Calculated properties

cubic aluminium arsenide, hydrogen in an interstitial position, lowest-energy structure on the migration pathway; DFT (PBEsol) (remark: not checked against measurements); lowest principal value of the elastic dipole (positive if it expands the crystal) (charge -1, Fermi level at the valence band top): -2.4 eV; middle principal value of the elastic dipole (positive if it expands the crystal) (charge -1, Fermi level at the valence band top): 0.0 eV; highest principal value of the elastic dipole (positive if it expands the crystal) (charge -1, Fermi level at the valence band top): 1.0 eV
the aqueous oxidation of the Si-C bond of SiF3-CH3 (a cluster model of a low-k organosilicate) by peracetic acid, 3 further explicit waters, etchant at 1 mol/L, an alternative to the lowest path found, multistep oxidation; ωB97M-V/C-PCM//B3LYP-D4 (remark: this method missed its lab check; probably too high, as this functional overestimates saddles with a long O-O bond); Gibbs energy barrier at 25 °C (largest rise from the reactants or any minimum reached first): 151.4 kJ/mol
the gas-phase ion-pair formation e⁻ + BMe2(OSiMe3) → BMe2⁺ + OSiMe3⁻ + e⁻; r2SCAN-D4//ωB97X-D3(BJ) (remark: not checked against measurements); thermochemical threshold energy at 0 K: 9.41 eV
anatase TiO2 supercell of 8 formula units with 1 In and 1 V substituting for Ti, lowest arrangement found, stress-free, space group Cmm2, the ideal anatase cell's axes a ≤ b; DFT-LDA (remark: the same calculation in PBEsol on the r2SCAN+rVV10 structure missed its lab check); optical permittivity along a: 6.79; optical permittivity along b: 6.43; optical permittivity along c: 5.84
gas-phase reaction Ti(NH2)(OMe)3 → Ti(NH2)(OMe)2 + OMe; ωB97M(2)//PBE0-D3(BJ) (remark: not checked against measurements); bond dissociation enthalpy at 298 K: 394.5 kJ/mol
reaction H2O* → OH* + H* on Si-terminated CoSi2(111) precovered with 5.4 SiCl per nm², 1.12 nm² of surface per periodic cell; rev-vdW-DF2; O-H distance in the transition state (breaking bond): 1.29 Å; magnitude of the transition state's imaginary frequency (rigid slab): 1234 cm-1; net Bader charge on the adsorbate in the transition state: -0.42 e; zero-point correction to the forward barrier: -0.19 eV
amorphous InGaZnO4 (cooled at 270 K/ps), O atom (bonded to 2 Ga and 1 Zn; 2.20 Å from the defect) at interstitial H (charge -1; as a hydroxyl; nearest metals Zn at 2.4 Å, Zn at 2.5 Å, In at 2.7 Å, In at 2.8 Å and Ga at 3.2 Å); LAK on r2SCAN geometries (remark: such values missed their lab check; a learned potential made the glass; metals trap two of the electrons, and in HSE06 such forms are almost never as stable as charge +1); quadrupole coupling C_Q of ¹⁷O: -4.46 MHz
gaseous AlMe2Et; PBE0-D3(BJ); dipole moment: 0.10 D; HOMO energy: -7.08 eV; calculated HOMO-LUMO gap: 6.63 eV; zero-point energy: 353.7 kJ/mol; standard entropy at 298 K: 405 J/(mol K); harmonic wavenumber of the strongest infrared band: 748 cm-1